{"compound": "CdMgSi2As2P2", "space_group": "P-4", "system": "(2+2) SL", "method": "MACE-MPA-0 (machine-learned potential)", "volume per atom [Å³ per atom]": 22.9}
{"compound": "HfSe2", "system": "sheet, two layers, turned 180°, Se over Se", "method": "PBE+D3(BJ)", "EA [eV]": 5.07}
{"compound": "ordered Mo3Si0.5Ge0.5", "space_group": "Pm-3", "system": "(1+1) SL", "method": "SCAN", "remark": "doubtful: it includes the strain energy of another functional's geometry", "E_form [eV per atom]": -0.24}
{"compound": "InCdCuMn", "space_group": "P4mm", "method": "PBEsol", "E_form [eV per atom]": 0.17}
{"compound": "VTaCN", "space_group": "P3m1", "method": "PBEsol", "volume per atom [Å³ per atom]": 9.9}
{"compound": "HgCd3SeSTe2", "space_group": "P3m1", "system": "(2+2) SL", "method": "PBEsol", "volume per atom [Å³ per atom]": 30.4}
{"compound": "TiCoPtAl", "space_group": "Pmmm", "method": "PBEsol", "remark": "doubtful: the average over energy may be far from the value at the Fermi level itself, and can even change the other way", "density of states within about 0.4 eV of the Fermi energy [states/eV per atom]": 0.995}
{"compound": "ZrSeTe", "system": "two-dimensional crystal, bilayer, 0° twist, Se atop Zr", "method": "PBE+D3(BJ)", "remark": "doubtful", "WF [eV]": 4.91}
{"compound": "HfSTe", "system": "two-dimensional crystal, double layer, interlayer rotation 180°, Te at the Hf top site", "method": "PBE", "calculated band gap Eg [eV]": 0.00}
{"compound": "AlGa2BN2As2", "space_group": "Pc", "system": "(2+2) SL", "method": "PBEsol", "E_form [eV per atom]": -0.24}
{"compound": "PbSe", "system": "two-dimensional crystal, bilayer, parallel stacking, Pb above a hollow site", "method": "HSE06@PBE", "calculated minimum vertical band gap [eV]": 0.759}
{"compound": "Ga3SbPAs", "space_group": "Pmm2", "system": "(1+1) SL", "method": "PBEsol+D3(BJ)", "E_form [eV per atom]": -0.19}
{"compound": "TaYO4", "space_group": "I-4m2", "method": "PBEsol", "theoretical density [g/cm^3]": 6.349, "mean nearest-neighbour distance [Å]": 2.011, "lattice constant a [Å]": 3.989, "length of lattice vector c [Å]": 10.97, "average distance from Ta to its 6 nearest neighbors [Å]": 1.998, "expt.": "TaYO4 (phase not stated): density = 7.5 g/cm³ (Nb-activated phosphor)"}
{"compound": "NiSO", "system": "two-dimensional crystal, 180°-twisted bilayer, O-on-O stacking", "method": "LDA", "calculated band gap Eg [eV]": 0.00}
{"compound": "Sc2AlGaN4", "space_group": "Cm", "system": "1 + 1 superlattice", "method": "PBEsol", "direction-averaged hole mass mh (harmonic mean) [m₀]": 0.426}
{"compound": "tetragonal InAgSe2", "method": "PBE", "remark": "doubtful: it includes the strain energy of another functional's geometry", "E_form [eV per atom]": -0.42, "expt.": "formation enthalpy = -0.6265 eV/atom"}